Calculated properties

* Fr3H2Cl (space group P-3m1): r2SCAN+rVV10 mean electron effective mass 0.45 m_e
* chalcopyrite CdSiSb₂: r2SCAN+rVV10 mean electron effective mass 0.06 m_e
* C18H16N2 (space group P-1): r2SCAN+rVV10 mean electron effective mass 2.70 m_e
* triclinic C₁₃H₁₈N₂O₄S (space group P-1, No. 2): r2SCAN+rVV10 mean electron effective mass 20.00 m_e
* orthorhombic K₂HgF₄ (space group Fdd2, No. 43): r2SCAN mean electron effective mass 0.70 m_e
* tetragonal Tl₁₀Hg₃Cl₁₆ (space group I4/m, No. 87): r2SCAN+rVV10 mean electron effective mass 1.20 m_e
* C6H11N7O4 (space group P-1): r2SCAN+rVV10 mean electron effective mass 4.30 m_e
* tetragonal HgAl₂S₄ (space group I-4, No. 82): r2SCAN mean electron effective mass 0.29 m_e